Simulation summary

BIr (#62); PBEsol; near-Fermi-level density of states (DOS, window half-width ≈ 0.2 eV): 0.115 states/eV per atom
Co2HfZnZr (#44), +2.25% strain along [010], no Poisson relaxation; OFR2; near-Fermi-level density of states (DOS, window half-width ≈ 0.2 eV): 0.888 states/eV per atom; strain energy: 5.602 meV/atom; axial stress under uniaxial loading (tensile positive): 5.734 GPa
AgCu5 (#155), keeping the RhCu5 lattice; HSE12s+SOC; near-Fermi-level density of states (DOS, window half-width ≈ 0.2 eV): 0.229 states/eV per atom
Ag2P2Zr (#164); WC; near-Fermi-level density of states (DOS, window half-width ≈ 0.2 eV): 0.126 states/eV per atom
Ag3GaLa (#8); LDA; near-Fermi-level density of states (DOS, window half-width ≈ 0.2 eV): 0.463 states/eV per atom
LaPRh (#187); WC+SOC; near-Fermi-level density of states (DOS, window half-width ≈ 0.2 eV): 0.683 states/eV per atom; ⟨vF⟩: 4.034 10⁵ m/s
ordered Sn0.5Ge0.25Si0.25 (#5), uniaxially strained by +2.4% along [100]; v2-sregTM; near-Fermi-level density of states (DOS, window half-width ≈ 0.2 eV): 0.014 states/eV per atom
AuCu2In (#123); r²SCAN; near-Fermi-level density of states (DOS, window half-width ≈ 0.2 eV): 0.263 states/eV per atom; ⟨vF⟩: 12.01 10⁵ m/s
S2Se4Ti3 (#164), keeping the Ge3S2Se4 lattice; HSE06; near-Fermi-level density of states (DOS, window half-width ≈ 0.2 eV): 0.121 states/eV per atom
Ge2IrPdSr (#119); r²SCAN; near-Fermi-level density of states (DOS, window half-width ≈ 0.2 eV): 0.543 states/eV per atom; direction-averaged Drude plasma frequency: 4.251 eV; ħω_p,ab: 4.499 eV; ωp ∥ c: 3.706 eV; orientation-averaged ρλ product: 14.06 10⁻¹⁶ Ω m²; in-plane ρ0 × λ (⊥ c): 11.68 10⁻¹⁶ Ω m²
AuGaLaSr (#216), keeping the CaLaAuGa lattice; MS-PBEl; near-Fermi-level density of states (DOS, window half-width ≈ 0.2 eV): 0.647 states/eV per atom; ⟨vF⟩: 4.987 10⁵ m/s
AsIn4N3 (#25); HSEsol; near-Fermi-level density of states (DOS, window half-width ≈ 0.2 eV): 0.071 states/eV per atom